Computed values

cubic In$_2$O$_3$, Ga substitutional on In neighboring a Mo substitutional on In, charge +1, spin 1, on the In site with 6 O at a mean 2.18 Å and the In site with 6 O at a mean 2.19 Å, about C1 symmetry, nucleus: In with 6 O at 2.13 to 2.27 Å, 3.33 Å from the atom with the most spin
functional: PBEsol on HSE06 geometries
remark: not a gapped ground state in this method; the isotropic part lacks core polarization
Fermi contact hyperfine parameter a of ¹¹⁵In: 99.8 MHz
axial hyperfine parameter b for indium-115 (with A∥ = a + 2b): 0.91 MHz